Calculated properties

[transition-state theory on r2SCAN+rVV10] m-ZrO₂(1̄11) surface, adsorbate-free, reaction N2H4 → NHNH2* + H* (dissociative adsorption), 1.33 nm² cell (remark: this method missed its lab check on barriers; a higher saddle may lie on the way): log10 of the first-order rate constant in s⁻¹ for barrier crossing from the adsorbed state at 100 °C = 1.3, log10 of the first-order rate constant in s⁻¹ for barrier crossing from the adsorbed state at 200 °C = 3.8, log10 of the first-order rate constant in s⁻¹ for barrier crossing from the adsorbed state at 300 °C = 5.4, log10 of the first-order rate constant in s⁻¹ for barrier crossing from the adsorbed state at 400 °C = 6.5
[ωB97X-D3(BJ)] W(NH₂)Cl₄···NH₃ precursor complex on the gas-phase protolysis pathway to W(NH₂)₂Cl₃ + HCl, doublet: scissile W–Cl bond distance = 2.31 Å, MBO(W–Cl) for the bond broken during the reaction = 1.05, scissile H–N bond distance = 1.02 Å, MBO(H–N) for the bond broken during the reaction = 0.95, d(W–N) for the bond formed by the reaction = 2.31 Å, MBO of the W–N bond that forms in the reaction = 0.44
[r2SCAN+rVV10 + SOC] C on Se's site beside a vacancy of Se across the layer in free-standing monolayer 2H-MoSe₂ (remark: such values missed their lab check): (-1/-2) defect level above the top of the valence band = 2.06 eV, (-1/-2) defect level below the bottom of the conduction band = -0.60 eV, ε(-1/-2) − E_vac = -3.42 eV
[r2SCAN] non-crystalline In-Zn oxide of metal composition In:Zn = 1:5, O atom (bonded to 1 In and 3 Zn; 2.93 Å from the defect) at an O vacancy holding one H (charge +1; as H on metal; the missing O was bonded to 2 In and 2 Zn; nearest metals Zn at 2.0 Å, In at 2.2 Å, Zn at 2.3 Å, In at 2.4 Å and In at 2.8 Å) (remark: such values missed their lab check; a learned potential made the glass): ¹⁷O quadrupole coupling C_Q (eQV_zz/h) = -1.91 MHz, EFG tensor asymmetry = 0.59